With HSE06 on r2SCAN geometries, we obtain for an O atom (bonded to 2 Ga and 1 Zn; to 1 In, 2 Ga and 1 Zn without the defect; 2.79 Å from the defect) at interstitial H (charge -1; as a hydroxyl; nearest metals Zn at 2.4 Å, Ga at 2.4 Å, Ga at 2.8 Å, Ga at 3.4 Å and Ga at 3.6 Å) in amorphous phase of InGaZnO4 (270 K/ps quench) (remark: such values missed their lab check; a learned potential made the glass; metals trap two of the electrons, and in HSE06 such forms are almost never as stable as charge +1; includes a lasting rearrangement of the glass) a quadrupole coupling C_Q of ¹⁷O of 5.57 MHz. With r²SCAN, we obtain for an O atom (bonded to 1 In, 2 Ga and 1 Zn; 2.36 Å from the defect) at interstitial H (charge +1; as a hydroxyl; nearest metals Ga at 2.4 Å, Zn at 2.5 Å, Ga at 2.5 Å, Ga at 2.8 Å and In at 2.9 Å) in amorphous In-Ga-Zn oxide (In:Ga:Zn = 2:2:1) (remark: such values missed their lab check; a learned potential made the glass; includes a lasting rearrangement of the glass) a quadrupole coupling C_Q of ¹⁷O of 3.91 MHz and a field-gradient asymmetry η of 0.70.